First-principles data

According to HSE06, interstitial H in α-quartz SiO2 (P3221) (in its lowest form at each charge) (remark: not checked against measurements) has a lowest principal value of the elastic dipole (positive if it expands the crystal) (charge +1, Fermi level at the valence band top) of -1.3 eV, a middle principal value of the elastic dipole (positive if it expands the crystal) (charge +1, Fermi level at the valence band top) of 0.2 eV and a highest principal value of the elastic dipole (positive if it expands the crystal) (charge +1, Fermi level at the valence band top) of 0.4 eV.
According to PBEsol, a cluster of 6 Mo atoms on the clean (100) surface of distorted cubic TaN (most stable isomer not lying flat on the surface) (remark: a soft, vacancy-free slab, unlike the real crystal) has a shortest Mo-Mo distance within the cluster of 2.41 Å, a shortest distance to a surface N atom of 2.02 Å, a net Bader charge on the cluster of 0.48 e, a net Hirshfeld spin moment on the cluster of 0.0 μB and an adhesion energy against the free cluster frozen in this shape (positive if bound) of 16.38 eV.